At the r²SCAN+rVV10 level, a single Mo adatom on Mo(110) with Ga in a quarter of its top layer (remark: the added element's arrangement is assumed) shows a shortest distance to an Mo atom at the most stable adsorption site of 2.38 angstrom, an adsorption height at the most stable site, measured from the clean surface's topmost atom of 1.55 angstrom, a Bader charge in the most favourable adsorption site of -0.08 e and an adatom spin moment magnitude (Hirshfeld) at the preferred adsorption site of 0.00 μ_B.